PET-OMAD-S (machine-learned potential) gives 2H-Si (+2% biaxial strain in the (0001) plane) a ΔE vs. the undeformed cell of 9.331 meV/atom and a direction-averaged in-plane stress σ$_{ip}$ (positive for tension) of 3.663 GPa.
Stillinger-Weber (force field) predicts that wurtzite ZnS in P63mc (+2% biaxial strain in the (0001) plane) has a ΔE vs. the undeformed cell of 4.514 meV/atom and a direction-averaged in-plane stress σ$_{ip}$ (positive for tension) of 1.869 GPa.
PET-OMAD-S (machine-learned potential) predicts that half-Heusler TiCoSb in F-43m (-1.2% biaxial strain in the (001) plane) has a ΔE vs. the undeformed cell of 4.409 meV/atom and a direction-averaged in-plane stress σ$_{ip}$ (positive for tension) of -3.620 GPa.
PET-MAD-S 1.6 (machine-learned potential) gives zinc-blende AlAs (+1.6% biaxial strain in the (111) plane, other dimensions held) a ΔE vs. the undeformed cell of 6.182 meV/atom and a direction-averaged in-plane stress σ$_{ip}$ (positive for tension) of 2.592 GPa.
LDA predicts that tetragonal NiSi$_{3}$P$_{4}$ in I-42m (+1% biaxial strain in the (001) plane) has a ΔE vs. the undeformed cell of 1.809 meV/atom and a direction-averaged in-plane stress σ$_{ip}$ (positive for tension) of 1.835 GPa.
PBE predicts that antifluorite Li$_{2}$Se in Fm-3m (+2% uniaxial strain along [111], other dimensions held) has a ΔE vs. the undeformed cell of 1.378 meV/atom and a σ (uniaxial, tension positive) of 1.349 GPa.
PET-OMat-S (machine-learned potential) predicts that delafossite GaCuO$_{2}$ in R-3m (+1.2% biaxial strain in the (0001) plane) has a ΔE vs. the undeformed cell of 2.470 meV/atom and a direction-averaged in-plane stress σ$_{ip}$ (positive for tension) of 2.837 GPa.
LDA gives cooperite (PtS) (-2.25% uniaxial strain along [001], other dimensions held) a ΔE vs. the undeformed cell of 10.46 meV/atom and a σ (uniaxial, tension positive) of -8.376 GPa.
EAM (force field) gives fcc Cu (-2.4% biaxial strain in the (001) plane) a ΔE vs. the undeformed cell of 5.706 meV/atom and a direction-averaged in-plane stress σ$_{ip}$ (positive for tension) of -3.457 GPa.
bond-order (force field) predicts that sphalerite-type CdTe (+0.5% biaxial strain in the (001) plane) has a ΔE vs. the undeformed cell of 0.254 meV/atom and a direction-averaged in-plane stress σ$_{ip}$ (positive for tension) of 0.238 GPa.
LDA gives zinc-blende ZnSe in F-43m (+3% biaxial strain in the (110) plane, other dimensions held) a ΔE vs. the undeformed cell of 18.17 meV/atom and a direction-averaged in-plane stress σ$_{ip}$ (positive for tension) of 4.144 GPa.
PBEsol predicts that tetragonal InSc$_{2}$N$_{3}$ in I4/mmm (+1.5% biaxial strain in the (001) plane) has a ΔE vs. the undeformed cell of 5.835 meV/atom and a direction-averaged in-plane stress σ$_{ip}$ (positive for tension) of 5.330 GPa.